Simulation summary

Calculations on a (133)-oriented surface of orthorhombic BaCu2As4 in Fddd with r2SCAN yield a surface energy σ of 0.51 J/m2.
With r2SCAN, we obtain for Sm2TlH2 in I4/mmm a plasma frequency anisotropy ω_p,mid/ω_p,max along the principal axes of 1, a flat-surface solar absorptance of 50 %, a daylight transmittance at a film thickness of 200 nm of 0.00 %, a negative of the ratio of the real to the imaginary part of the permittivity at 555 nm of 0.00, a reflectivity at 555 nm of 50 % and a 555 nm reflectivity contrast between light polarizations of 3 points.